Computed values

RuOF4(a) → RuOF3(a) + F(a) on the Ru(0001) surface with a preadsorbed aluminum density of 13.8 atoms/nm², supercell area of 1.02 nm² by optB88-vdW//rev-vdW-DF2 (remark: the same calculation in rev-vdW-DF2 missed its lab check on clean surfaces' barriers; further bonds break past the saddle) => saddle-point energy with respect to the gaseous reactant -7.88 eV, transition-state energy relative to that on the clean surface, both referenced to the gas phase -3.43 eV
reaction Rh(cod)(Cp)* → Rh(Cp)* + cod* on Rh(211) precovered with 7.9 O per nm², 1.78 nm² cell, cod: 1,5-cyclooctadiene by r2SCAN+rVV10//rev-vdW-DF2 (remark: the same calculation in rev-vdW-DF2 missed its lab check on clean surfaces' barriers; DFT didn't follow the whole path; the slab's lower magnetic state isn't used) => saddle-point energy with respect to the gaseous reactant -0.28 eV
bond-breaking step H2O* → OH* + hydrogen adatom on molybdenum (321) with a preadsorbed C6H6 density of 1.2 nm⁻², supercell area of 1.67 nm² by optB88-vdW//rev-vdW-DF2 (remark: the same calculation in rev-vdW-DF2 missed its lab check on clean surfaces' barriers; any barrier to entering the layer is left out) => saddle-point energy with respect to the gaseous reactant -0.43 eV
Ir(acac)(CO)2(a) → Ir(CH3C(O)CC(CH3)O)(CO)2(a) + H(a) over Ir(211) with 6.6 nm⁻² of preadsorbed CH3, 1.82 nm² cell, acac: acetylacetonate by RPBE//rev-vdW-DF2 (remark: the top lies below the separated reactants or products) => saddle-point energy with respect to the gaseous reactant 2.22 eV, transition-state energy relative to that on the clean surface, both referenced to the gas phase 3.26 eV